Task: estimate the MACE-MPA-0 (machine-learned potential) result for Cs$_2$MoOCl$_5$(100) surface in I4mm, tetragonal (10.7 Å thick).
Answer: surface energy σ 0.07 J m⁻²

Q: What does PBEsol give for Pd$_3$Zn$_2$Al$_2$(0001) surface in R-3m, rhombohedral (13.6 Å thick)?
A: The surface energy σ is 1.28 J m⁻².

Q: What does PBEsol give for ScPt$_2$Zn(11-20) surface in P6$_3$/mmc, hexagonal (10.6 Å thick)?
A: The surface energy σ is 1.59 J m⁻².

Q: What does SCAN+rVV10 give for Zn$_2$ZrF$_8$(001) surface in C2/m, monoclinic (12.8 Å thick) (remark: doubtful: it includes the strain energy of another functional's geometry)?
A: The surface energy σ is 0.28 J m⁻².

Task: estimate the SCAN result for the (001) surface of AgSbS2 in P2/c (16.2 Å film) (remark: doubtful: it includes the strain energy of another functional's geometry).
Answer: surface energy σ 0.23 J m⁻²

Task: estimate the r2SCAN result for the (100) surface of Li4IrO5 in I4/m (9.9 Å film) (remark: doubtful: the cell's symmetry or starting geometry may have kept it from a lower structure).
Answer: surface energy σ 1.77 J m⁻²

Task: estimate the BEEF-vdW result for Ni$_5$Sn(100) surface in Cmmm, orthorhombic (7.3 Å thick) (remark: doubtful: it includes the strain energy of another functional's geometry).
Answer: surface energy σ 1.75 J m⁻²

Task: estimate the HSE06 result for TaIr$_2$Cu(100) surface in I4/mmm, tetragonal (5.9 Å thick) (remark: doubtful: it includes the strain energy of another functional's geometry).
Answer: surface energy σ 3.06 J m⁻²